DFT results

crystal & space group & case & functional & remark & result \\
\hline
GaAl$_{3}$As$_{4}$ & No. 38 & neutral vacancy on the As sublattice (next to 4 Al), pure-element reservoirs, 32-atom supercell & PBE & doubtful: it includes the strain energy of another functional's geometry & defect formation energy 3.80 eV \\
InAlAsSb & R3m & neutral Sb-on-Al antisite, 28-atom cell & PBE & - & density of states within about 0.4 eV of the Fermi level 0.419 states/eV per atom \\
Ge$_{3}$C(11$\bar{2}$0) slab & No. 187 & film thickness 3.6 Å & r²SCAN & - & work function 4.85 eV \\
tetragonal CsO2 & I4/mmm & (100) surface, 6.7 Å film & r²SCAN & doubtful: it includes the strain energy of another functional's geometry & surface energy 0.24 J/m2 \\
HfZrO$_{4}$(110) slab & No. 88 & film thickness 3.6 Å & PBEsol & - & ionization energy 6.14 eV \\
Li$_{4}$NCl(11$\bar{2}$0) slab & No. 166 & film thickness 3.6 Å & r²SCAN & doubtful: it includes the strain energy of another functional's geometry & surface energy 0.48 J/m2 \\
NbTi$_{3}$O$_{8}$ & No. 65 & - & r²SCAN & doubtful & density of states within about 0.4 eV of the Fermi level 0.364 states/eV per atom \\
C14 SrMg2 & P63/mmc & - & r²SCAN & - & density of states within about 0.4 eV of the Fermi level 0.722 states/eV per atom \\
HfSnSe$_{2}$Te$_{2}$ & No. 6 & isolated sheet, 1 layer thick & r²SCAN & - & theoretical band gap 0.00 eV \\
WMoTe$_{4}$ & - & Sb atom occupying a Mo lattice site in a sheet, on 1 of 6 sublattice sites & PBE & - & work function 4.60 eV \\
MnGaAlSe4 & R3m & - & MACE-MPA-0 (machine-learned potential) & doubtful: it includes the strain energy of another functional's geometry & energy of formation -0.55 eV/atom \\
In$_{2}$Al$_{3}$Sb$_{5}$(11$\bar{2}$0) slab & No. 160 & film thickness 4.5 Å & PBE & - & theoretical band gap 1.28 eV \\
rock-salt VC & Fm-3m & (001) surface, 16.5 Å film & WC & - & density of states within about 0.2 eV of the Fermi level 0.573 states/eV per atom \\
NaCdP & No. 186 & neutral P self-interstitial, cell size N$_{atoms}$ = 24 & PBEsol+D3 & doubtful: the moment doesn't fit the electron count, so bands are partly filled on this k-mesh & net spin moment of the cell 0.643 μB; largest spin moment on one atom 0.079 μB \\
Al$_{5}$P$_{3}$N$_{2}$(11$\bar{2}$0) slab & No. 160 & film thickness 5.4 Å & PET-MAD-S 1.6 (machine-learned potential) & - & surface energy 0.81 J/m2 \\
SnGeO$_{4}$ & No. 113 & neutral vacancy on the Sn sublattice, cell size N$_{atoms}$ = 24 & PBE & - & net spin moment of the cell 3.965 μB; largest spin moment on one atom 0.360 μB \\
CdZnO$_{2}$(010) slab & No. 31 & film thickness 6.1 Å & PBEsol & - & surface energy 2.10 J/m2 \\
Sn$_{6}$Ge$_{3}$Si$_{5}$ & No. 1 & - & r²SCAN & - & lattice constant a 4.210 Å; lattice constant b 9.489 Å; lattice constant c 10.25 Å \\
Hf$_{2}$CN(10$\bar{1}$0) slab & No. 164 & film thickness 10.9 Å & LDA & - & work function 3.62 eV \\
ScNbCo$_{2}$Sb$_{2}$(11$\bar{2}$0) slab & No. 160 & film thickness 8.3 Å & LDA & doubtful: the gap is so narrow that the bands may be crossed or inverted & theoretical band gap 0.10 eV \\
Sr$_{2}$CuO$_{4}$ & No. 139 & Zn atom occupying a Cu lattice site, on 1 of 5 sublattice sites & LDA & doubtful & density of states within about 0.4 eV of the Fermi level 0.417 states/eV per atom \\
AuGaAl & No. 166 & Cu atom occupying an Au lattice site, on 1 of 8 sublattice sites & PBEsol & - & density of states within about 0.4 eV of the Fermi level 0.282 states/eV per atom \\
Cd$_{2}$Hg$_{2}$MgZnTe$_{6}$ & No. 5 & - & r²SCAN & - & volume 33.9 Å³/atom \\
Mg3P2 & P-3m1 & (11-20) surface, 12.4 Å film & HSEsol & - & electron affinity 3.12 eV \\
TaSiC$_{2}$ & No. 160 & neutral H interstitial defect, pure-element reservoirs, 28-atom supercell & PBEsol & - & defect formation energy 0.09 eV \\
A15 Cr$_{3}$Ir & - & - & r2SCAN+rVV10 & - & density of states within about 0.4 eV of the Fermi level 1.331 states/eV per atom \\
CdHgZn$_{2}$S$_{4}$ & No. 8 & - & HSE06@PBE & - & theoretical smallest direct gap 1.915 eV \\
Pt2Ni & P-3m1 & (0001) surface, 6.5 Å film & WC & - & density of states within about 0.2 eV of the Fermi level 1.453 states/eV per atom; spin polarisation near the Fermi level -71.77 %; largest spin moment on one atom 1.007 μB \\
Li$_{3}$Ga$_{2}$(0001) slab & No. 166 & film thickness 4.6 Å & PET-OMat-S (machine-learned potential) & - & surface energy 0.63 J/m2 \\
rocksalt ZrN & - & neutral vacancy on the Zr sublattice, Zr-rich limit, 32-atom supercell & SevenNet-l3i5 (machine-learned potential) & - & defect formation energy 3.10 eV \\
SnPtS$_{2}$Se$_{2}$ & No. 6 & isolated sheet, layer count 2 & PET-OMat-S+D3(BJ) (machine-learned potential) & - & cleavage energy 0.50 J/m2 \\
Sn$_{3}$Si & No. 115 & - & WC & - & volume 31.2 Å³/atom \\